DFT results

With rev-vdW-DF2, we obtain for the reaction CH2CC(O)CHCCC* + O* → CHCC(O)CHCCC* + OH* on the Ir(211) surface (remark: a much lower path may exist) a C-H distance in the transition state (breaking bond) of 1.37 Å, a H-O distance in the transition state (forming bond) of 1.25 Å, a magnitude of the transition state's imaginary frequency (rigid slab) of 1293 cm-1, a net Bader charge on the adsorbate in the transition state of -1.74 e and a zero-point correction to the forward barrier of -0.17 eV.
With PBE0-D3(BJ)//ωB97X-D3(BJ), we obtain for dissociative electron capture by gaseous Rh(CO)(PF3) to form the Rh(CO)⁻ anion and neutral PF3 (remark: not checked against measurements) a thermochemical threshold energy at 0 K of 0.44 eV.
Calculations on B2H6 adsorbed on fluorinated monoclinic HfO2(001), with 7.6 bridging F per nm² (coverage 0.95 per nm², reacted: 1 of its B on 1 O, 1 of its B on 1 Hf, 1 of its H on 1 Hf, rearranged, and in the adsorbate 1 B-H bond opened) with rev-vdW-DF2//r2SCAN+rVV10 (remark: not checked against measurements; one of several forms of this termination; the surface is metastable, as it has a lower form; other products may be lower) yield a reactive adsorption energy from the gas (negative if exothermic) of -0.71 eV.
With rev-vdW-DF2, we obtain for *NHN → *NH + *N over Ru(0001) (remark: not checked against measurements) a reaction energy (each species adsorbed separately) of -2.28 eV.
With rev-vdW-DF2//r2SCAN+rVV10, we obtain for BuNH2 adsorbed on β-Si3N4(0001) with 6.0 NH2 and 6.0 NH per nm² (coverage 0.67 per nm², intact) (remark: not checked against measurements) an adsorption energy (negative if bound) of -0.44 eV.
With HSE06 on r2SCAN geometries, we obtain for a Ga atom (bonded to 5 O; 3.49 Å from the defect) at interstitial H (charge -1; as H on metal; nearest metals Ga at 1.5 Å, Ga at 2.7 Å, Ga at 2.9 Å, Ga at 3.1 Å and Ga at 3.4 Å) in amorphous Ga2O3 (remark: such values missed their lab check; a learned potential made the glass; usually not the lowest form at this charge) a quadrupole coupling C_Q of ⁷¹Ga of 15.3 MHz.
With HSE06 on r2SCAN geometries, we obtain for a Zn atom (bonded to 5 O; 3.97 Å from the defect) at an O vacancy (charge +2; the missing O was bonded to 1 In, 1 Ga and 2 Zn; nearest metals Zn at 1.9 Å, Ga at 2.1 Å, Zn at 2.5 Å, In at 3.0 Å and Ga at 3.1 Å) in InGaZnO4 in the amorphous phase (remark: such values missed their lab check; a learned potential made the glass; the sign means little, as η is near 1) a quadrupole coupling C_Q of ⁶⁷Zn of -14.0 MHz.
With PBEsol, we obtain for iron incorporated on the tantalum sublattice (Fe(Ta)) in θ-TaN (P-6m2) (remark: not checked against measurements) a change in formation energy at a hydrostatic volume change of -1.5% of -114 meV, a change in formation energy at a hydrostatic volume change of +1.5% of 102 meV, a change in formation energy at -2% biaxial strain in the (001) plane of -149 meV, a change in formation energy at +2% biaxial strain in the (001) plane of 61 meV, a change in formation energy at -1% strain under uniaxial stress along [100] of -18 meV and a change in formation energy at +1% strain under uniaxial stress along [100] of 19 meV.
Calculations on a Zn atom (bonded to 4 O at 1.89 to 2.22 Å) in amorphous 1:1:2 indium-gallium-zinc oxide (pristine, quenched model 5) with HSE06 on r2SCAN geometries (remark: such values missed their lab check; a learned potential made the glass; the sign means little, as η is near 1) yield a quadrupole coupling C_Q of ⁶⁷Zn of -30.7 MHz.
Calculations on the gas-phase dissociative electron attachment e⁻ + GaH(OEt) → Ga(OEt) + H⁻ with CCSD(T)//ωB97X-D3(BJ) (remark: not checked against measurements) yield a thermochemical threshold energy at 0 K of 0.30 eV.
With rev-vdW-DF2//r2SCAN+rVV10, we obtain for the reaction benzotriazole → C6H5N3* (with its ring open) on pristine W(110) (1.13 nm² periodic slab model) (remark: not checked against measurements) a reaction energy (from the separated reactants to the adsorbed products) of -4.60 eV.
With r²SCAN, we obtain for interstitial H in wurtzite GaN (P63mc) (charge -1) an on-site force constant of H (softest direction) of 5.6 eV/Å², an on-site force constant of H (intermediate direction) of 7.5 eV/Å² and an on-site force constant of H (stiffest direction) of 7.5 eV/Å².
With r²SCAN, we obtain for a Ga atom (bonded to 3 O and 1 H; to 4 O without the defect; 1.64 Å from the defect) at an O vacancy holding two H (charge +2; as one H on metal and a hydroxyl; the missing O was bonded to 2 Ga and 1 Zn; nearest metals Ga at 1.7 Å, Ga at 2.1 Å, Zn at 2.2 Å, Zn at 3.3 Å and Zn at 3.5 Å) in amorphous Ga-Zn oxide (Ga:Zn = 1:1) (remark: not checked against measurements; a learned potential made the glass; without the cell's charged background, about 0.2 eV higher per unit of positive charge; with the core hole its sign may differ) an initial-state Ga 1s binding-energy shift (relative to its element's mean in the defect-free film) of 0.53 eV and an initial-state Ga 1s binding-energy shift (relative to the same atom without the defect) of 0.60 eV.
With PBE0-D3(BJ), we obtain for the gas-phase reaction Sn(OEt)4 + NH3 → Sn(NH2)(OEt)3 + EtOH (remark: not checked against measurements) a reaction enthalpy at 298 K of 20.9 kJ/mol and a reaction entropy at 298 K and 1 bar of 36 J/(mol K).
With rev-vdW-DF2, we obtain for the decomposition of adsorbed Al(CH3CH(CH2)CH3)Br to adsorbed AlBr and CH3CH(CH2)CH3 on the Al/Sc termination of Al3Sc(111) (remark: this method missed its lab check) an activation barrier from the adsorbed reactant of 1.18 eV.
Calculations on magnesium incorporated on the silicon sublattice (Mg(Si)) in 4H-SiC (4H polytype, charge -1, spin 1/2, on the quasi-cubic site of Si, about Cs symmetry, nucleus: Mg with 4 C at 2.06 to 2.18 Å, part of the defect, 2.18 Å from the atom with the most spin) with HSE06 (remark: the isotropic part lacks core polarization) yield an isotropic ²⁵Mg hyperfine coupling a of 7.16 MHz and an axial ²⁵Mg hyperfine coupling b (A∥ = a + 2b) of -3.03 MHz.
Calculations on a Cl atom (bonded to Mo; one of 3 alike) of intact adsorbed MoOCl4 on hydroxylated α-Al2O3(0001), with 15.3 bridging OH per nm² (coverage 0.73 per nm²) with PBEsol ΔSCF on r2SCAN+rVV10 geometries (remark: not checked against measurements; a bond of the surface opens; less sure, as electrons probably drifted into a level that the hole pulls down; a charge-transfer final state, so the main line may lie higher) yield a core-level Cl 2p3/2 binding-energy shift (relative to Cl bonded to Mo in gaseous MoOCl4) of -3.16 eV.
With r2SCAN+rVV10, we obtain for N2O on an initially clean (110) surface of InP (adsorbed without dissociation, 0.68/nm²) (remark: at best metastable, as a reacted form is lower in r2SCAN+rVV10) a shortest bond from adsorbate N to surface In of 2.65 Å, a largest change in N-O bond length on adsorption of -0.010 Å and a largest change in N-N bond length on adsorption of 0.000 Å.
Calculations on a single Cu adatom on Ta(110) with Ge in a quarter of its top layer with RPBE (remark: the same calculation in r2SCAN+rVV10 missed its lab check on metal adatoms; the clean slab's structure differs between functionals; the added element's arrangement is assumed) yield an adsorption energy from the free atom (negative if bound) of -3.015 eV.
With HSE06, we obtain for substitutional SH at the Se site in a freestanding InSe monolayer (remark: depends on the cell's size; a lower bound, as the guest's own compounds aren't counted; not checked against measurements) a formation energy when neutral (In-rich, with S from α-S and H from H2 gas) of 0.21 eV and a formation energy when neutral (Se-rich, with S from α-S and H from H2 gas) of 1.50 eV.
With LAK on r2SCAN geometries, we obtain for an In atom (neighbours O at 2.16, 2.16, 2.20, 2.22, 2.23 and 2.31 Å; nearest metal Zn at 3.05 Å; 5.56 Å from the defect) at an O vacancy (charge +1; the missing O was bonded to 4 Zn; nearest metals Zn at 2.0 Å, Zn at 2.1 Å, Zn at 2.2 Å, Zn at 3.2 Å and Zn at 3.3 Å) in amorphous In-Ga-Zn oxide (In:Ga:Zn = 1:1:4) (remark: a learned potential made the glass; this form is never the stable one in HSE06) a net s spin on the atom (in its PAW sphere) of 0.003 electrons, a net p spin on the atom (in its PAW sphere) of 0.001 electrons and a net d spin on the atom (in its PAW sphere) of 0.001 electrons.
Calculations on hydrogen interstitial near the heterointerface of an amorphous Al2O3 film on amorphous InGaZnO4 (host a-Al2O3, depth from interface 2: 5.2 Å, bonded neighbors: 1 O at q = +1, 3 Al at q = -1) with TASK (remark: one site in one model; one charge is only metastable; its depth differs with its charge; the same calculation in HSE06 missed its lab check) yield a transition level above valence band of amorphous InGaZnO4 (+1/-1) of 3.01 eV.
Calculations on the band of the symmetric C-H stretch of CH3 bonded to Si (3 modes per cell) at the reacting site after the step Si-H* + SiMe3(NMe2) → Si-SiMe3* + HNMe2 on Si0.5Ge0.5(100)-(2×1), with one H on each dimer atom (1.2 nm² cell) with rev-vdW-DF2 (remark: not checked against measurements; one random arrangement of the alloy; the product may have lower forms) yield an infrared intensity (per cell, field normal to the surface) of 4.9 km/mol.
With RPBE//r2SCAN+rVV10, we obtain for the reaction Cl* + H* → HCl(g) (recombinative desorption) at neighbouring atoms of two dimers in one row (Si-Cl and Si-H) on otherwise clean Si(001)-2×1 with one As atom occupying the closest equivalent top site that is not bonded to the site (2.36 nm² simulation cell) (remark: r2SCAN+rVV10 missed its lab check on barriers; a lower path may exist; no saddle was found) an activation barrier of 2.12 eV.